| Formula | Space group | System | Functional | Result |
|---|---|---|---|---|
| Co6Pd | R-3m | Ni substituting for Co (site 1 of 3), 4.17% Ni | r2SCAN | lattice constant a 2.540 Å; lattice constant c 43.18 Å; mean distance from the doped site to its 12 nearest neighbours 2.504 Å; change in volume per atom -0.307 % |
| ordered GaTe0.25Se0.5S0.25 | P2/m | - | HSE06+D3 | lattice constant a 6.552 Å; lattice constant b 3.800 Å; lattice constant c 16.45 Å; density 4.835 g/cm³; mean distance to the nearest neighbour 2.438 Å; β of the conventional cell 90.74 ° |